DFT results

BiAs3Te6 [R3m], (11-20) surface by r2SCAN+rVV10 -> surface energy γ 0.44 J/m^2
chalcopyrite GaInP<sub>2</sub>(102) slab by r2SCAN+rVV10 -> surface energy γ 0.93 J/m^2
Zr<sub>6</sub>CN<sub>2</sub> [P-31m] by DFT (r2SCAN) (remark: the magnetic order is undecided) -> magnetization M 0.23 μB/atom
AlSr<sub>3</sub>O<sub>4</sub>F [I4/mcm] by hybrid DFT (HSE06) -> theoretical minimum direct energy gap 6.42 eV
stannite CZGSe [I-42m] by DFT (r2SCAN) -> compression modulus 68 GPa
PbYbLi [P-6m2] by DFT (r2SCAN) -> site magnetic moment (max.) 0.22 μ_B, saturation magnetic polarisation J<sub>s</sub> 0.00 T, abs((N_↑ − N_↓)/(N_↑ + N_↓)) at E<sub>F</sub> 0.00 %, magnetic energy difference ΔE = E<sub>other</sub> − E<sub>FM</sub> (lowest-energy other order) -6 meV per magnetic atom
InTi<sub>2</sub>N MAX phase by linear response in PBEsol, with spin-orbit coupling -> electron-phonon coupling strength (SOC included) 0.40
Mg<sub>2</sub>Ge<sub>2</sub>As<sub>3</sub>P [C2] by AMSET without the carriers' screening of phonons (r2SCAN's bands fitted to HSE06's, with spin-orbit coupling) -> Fröhlich scattering fraction for holes in the impurity-free crystal at 600 K 91 %, best-to-worst-axis S²σ ratio at 600 K from AMSET, at the hole concentration that maximises the best-axis S²σ 1.2, AMSET best-axis power factor S²σ at optimal hole doping at 600 K 22.5 μW/(cm K²), σ (p = 10¹⁹ cm⁻³, 600 K, AMSET) 68 S/cm, AMSET-calculated mobility at 600 K for a hole concentration of 10¹⁹ cm⁻³ 43 cm²/(V s)
Nd(C4H10O4)Cl3·6H2O [P-1] by BSE on r2SCAN -> O K-edge linear dichroism 3.59 Mb, BSE core-exciton binding energy of the first O K-edge peak 2.6 eV
AlY<sub>3</sub>O<sub>6</sub>(110) slab [Cmc2<sub>1</sub>] by DFT (r2SCAN) -> valence band maximum below the vacuum level 5.36 eV
Ba<sub>5</sub>Sb<sub>3</sub>O [I4/mcm] by DFT (r2SCAN) -> volume 37.6 Å³ per atom
CdAgTi<sub>4</sub>C<sub>2</sub> [P-6m2] by DFT (r2SCAN) -> G-modulus 69 GPa, Young's modulus of elasticity 175 GPa
CuNi<sub>2</sub>Si<sub>4</sub> [R-3m] by r2SCAN, with independent particles -> film extinction coefficient at 193 nm 2.57, film n at 193 nm 1.64
BeCu<sub>2</sub>SiTe<sub>4</sub> [I-4] by HSEsol -> magnetization M 0.00 μB/atom
silver subfluoride (Ag<sub>2</sub>F) [P-3m1] by DFT (r2SCAN) -> formation enthalpy -0.85 eV per atom [experiment: formation enthalpy = -210.7 kJ/mol (anti-CdI2 type, 298 K)]
Pr2Au3In5 [Cmc21] by DFT (r2SCAN) -> G-modulus 35 GPa, Young's modulus of elasticity 92 GPa
Y2PdSb2 [P-4m2] by r2SCAN+rVV10, for the best-conducting or the mean polarisation (remark: above a zero of ε1 at 0.60 eV that is too damped to count) -> lowest plasmon excitation energy (polarization-averaged or polarized along the best-conducting direction) 14.30 eV
GaAgTeS [Cc] by hybrid DFT (HSE06) -> theoretical electronic band gap 1.63 eV
V<sub>2</sub>Ti<sub>2</sub>C<sub>3</sub> [C2/c] by DFT (r2SCAN) -> magnetization M 0.00 μB/atom
Cd5OS4 [I-4m2], temperature: 900, bands: hse06, doping: 19 by r2SCAN's bands fitted to HSE06's (with spin-orbit coupling) -> HSE06+SOC band gap of the bands used (negative for band overlap) 1.70 eV
MgHgSi2P4 [I-4], temperature: 300, mass of: Hg, mass: 24.3 by Boltzmann equation in r2SCAN, with Hg's mass set to 24.3 -> average lattice thermal conductivity at 300 K (BTE, r2SCAN) with the atomic mass of one element changed 16.52 W/(m·K), lattice thermal conductivity along the most conductive direction at 300 K (BTE, r2SCAN, atomic mass of one element changed) 17.01 W/(m·K), minimum over directions of the lattice thermal conductivity κ<sub>l</sub> at 300 K from r2SCAN Boltzmann transport with mass substitution on one element 16.27 W/(m·K), κ<sub>L</sub>,max/κ<sub>L</sub>,min at 300 K (r²SCAN, BTE, mass of one element modified) 1.05, direction-averaged κ<sub>L</sub> at 300 K without isotope scattering (r2SCAN phonon BTE, modified atomic mass for one element) 16.65 W/(m·K), mean fractional linewidth ⟨Γ/ω⟩ at T = 300 K from the phonon BTE (r2SCAN, one element assigned a different mass) 0.87 %
Ga<sub>2</sub>MgSiN<sub>4</sub> [Pmn2<sub>1</sub>], temperature: 300 by hybrid DFT (HSE06) -> lattice thermal conductivity along the most conductive direction at 300 K from the Boltzmann transport equation with HSE06 82.30 W/(m·K), isotopically pure mean κ<sub>L</sub> at 300 K (HSE06, BTE) 81.21 W/(m·K), Γ<sub>4ph</sub>/Γ<sub>total</sub> of heat-carrying modes (300 K, BTE, HSE06) 2.1 %, MFP below which phonons contribute 50% of κ<sub>lat</sub> at 300 K (HSE06, BTE) 434.9 nm, lattice contribution to the a-axis thermal conductivity at 300 K (HSE06 + BTE) 82.30 W/(m·K), κ<sub>ph</sub>,b (300 K, HSE06 BTE) 72.86 W/(m·K)
NbMnLaSrO<sub>6</sub> [P2<sub>1</sub>] by DFT (r2SCAN) -> volume 13.2 Å³ per atom
Al<sub>2</sub>TeSe<sub>2</sub> [I4<sub>1</sub>md] by hybrid DFT (HSE06) -> theoretical electronic band gap 3.19 eV